Task: estimate the optB88-vdW//r2SCAN+rVV10 result for the reaction O-H* + Mo(PhEt)2 → O-Mo(PhEt)(PhEt·H)* (Mo(PhEt)2 = bis(ethylbenzene)molybdenum) on amorphous SiO₂ with 4.1 OH/nm² (1.45 nm² cell) (remark: r2SCAN+rVV10 missed its lab check on barriers; a lower path may exist; an approximate top, which may be no true saddle; one patch of a glass that a learned potential made; the slab has a lower form).
Answer: activation barrier from the adsorbed state 0.96 eV and energy of the transition state with respect to the separated reactants -0.50 eV

Task: estimate the HSE06-D3(BJ)//r2SCAN+rVV10 result for the reaction Si-H* + SiH3(NSi2H6) → Si-NSi2H6* + SiH4 on H-terminated Si(100)-(2×1), one H per surface dimer atom (1.18 nm² cell) (remark: r2SCAN+rVV10 missed its lab check on barriers; the saddle covers only part of the step).
Answer: activation barrier from the adsorbed state 1.54 eV and energy of the transition state with respect to the separated reactants 0.90 eV

Task: estimate the RPBE//r2SCAN+rVV10 result for the reaction SiH2Cl2(g) → SiHCl2* + H* (dissociative adsorption) at the two atoms of one dimer (bare Si and bare Si) on clean Si0.5Ge0.5(001)-2×1 (2.46 nm² cell) (remark: r2SCAN+rVV10 missed its lab check on barriers; one random arrangement of the alloy).
Answer: activation energy from the adsorbed state 0.28 eV, ETS − E(separated reactants) 0.40 eV, energy barrier of the reverse step 1.97 eV and overall energy barrier (largest rise from any state to a later one) 0.40 eV

Q: What does HSE06-D3(BJ)//r2SCAN+rVV10 give for the reaction C2H5O* + H2O → EtOH + OH* at a full inhibitor layer of ethanol (bound by EtOH + OH* → C2H5O* + H2O; 5.4 per nm²) on amorphous Al₂O₃ with 7.2 OH/nm² (1.11 nm² cell) (remark: r2SCAN+rVV10 missed its lab check on layers' densities and losses; one patch of a glass that a learned potential made; the reference surface relaxed to a lower form; the slab has a lower form)?
A: The activation barrier from the adsorbed state is 0.84 eV, the energy of the transition state with respect to the separated reactants is 0.11 eV, the reaction energy with the products still adsorbed, referenced to the separated reactants is -0.05 eV, the ΔE, separated reactants → separated products is 0.19 eV and the byproduct desorption energy, E_des is 0.24 eV.

Q: What does r2SCAN+rVV10 give for the etch step NF3(g) → F (on 1 Ge) + NF2 (on 1 Ge) (NF3 breaking its N-F bond) on bare Ge(100) with tilted surface dimers in a p(2×2) arrangement (1.28 nm² cell) (remark: not checked against measurements)?
A: The activation energy from the adsorbed state is 0.15 eV, the ETS − E_separated reactants is -0.11 eV, the Eb,rev is 3.14 eV and the overall barrier (largest rise from any state to a later one) is 0.15 eV.

Q: What does r2SCAN+rVV10 give for the reaction CF3C2H4SH → C3H4F3S* + H* (by S-H scission, opening one of the surface's Si-N bonds) on amorphous Si₃N₄ film surface with NH₂ and NH site densities of 4.3 and 4.3 nm⁻², respectively (1.16 nm² cell) (remark: this method missed its lab check on barriers; its edge-sharing tetrahedra may be unusually reactive; one patch of a glass that a learned potential made; the slab has a lower form)?
A: The activation barrier from the adsorbed state is 0.66 eV and the energy of the transition state with respect to the separated reactants is -0.13 eV.

Task: estimate the r2SCAN+rVV10 result for the ligand transfer F* + SiCl2(CH3)2 → Cl* + SiFCl(CH3)2, which hands Cl to a top Mg atom (originally bonded to 5 F) on MgF₂ (110) (1.58 nm² cell) (remark: this method missed its lab check on barriers).
Answer: activation energy from the adsorbed state 0.90 eV, ETS − E_separated reactants -0.15 eV and reverse activation barrier relative to the adsorbed products 0.81 eV

Q: What does ωB97M-V//r2SCAN+rVV10 give for the ligand transfer O* + Hacac → O-H* + acac*, which hands acac to a top Ti atom (originally bonded to 5 O) on clean rutile TiO₂(110) surface (1.15 nm² cell) (remark: not checked against measurements; sensitive to the slab's thickness)?
A: The activation energy from the adsorbed state is 0.33 eV, the ETS − E_separated reactants is -1.45 eV, the Eb,rev is 0.95 eV and the overall barrier (largest rise from any state to a later one) is 0.33 eV.

Q: What does HSE06-D3(BJ)//r2SCAN+rVV10 give for the ligand transfer F* + Hacac → acac* + HF, which hands acac to a top Zr atom (originally bonded to 6 F) on β-ZrF4(100) (1.54 nm² cell) (remark: r2SCAN+rVV10 missed its lab check on barriers)?
A: The activation energy from the adsorbed state is 0.67 eV, the ETS − E_separated reactants is -1.07 eV, the reverse activation barrier relative to the adsorbed products is 0.24 eV and the largest cumulative energy rise from any state to a later one on the reaction and desorption pathway is 0.75 eV.